Computed values

Task: estimate the r2SCAN result for NaHf$_2$TaN$_4$ in R$\bar{3}$m.
Answer: D$_{calc}$ 10.68 g/cm^3, ΔE vs. competing phases 108 meV per atom, atomisation energy per atom 6.59 eV/atom and density of states at the Fermi energy 0.15 per eV per atom

Q: What does r²SCAN+rVV10 give for Sc$_{31}$As$_{10}$S$_{30}$ in P1?
A: The D$_{calc}$ is 3.52 g/cm^3, the ΔE vs. competing phases is 33 meV per atom, the atomisation energy per atom is 5.59 eV/atom and the density of states at the Fermi energy is 0.17 per eV per atom.

Task: estimate the r²SCAN+rVV10 result for ZnI$_2$ in P1.
Answer: G-modulus 9 GPa and Young's modulus (Y) 23 GPa

Q: What does r2SCAN give for the (331) surface of LaAcCoAlO6 in F-43m (no spin) (remark: may be polar)?
A: The surface energy σ is 2.00 J m-2.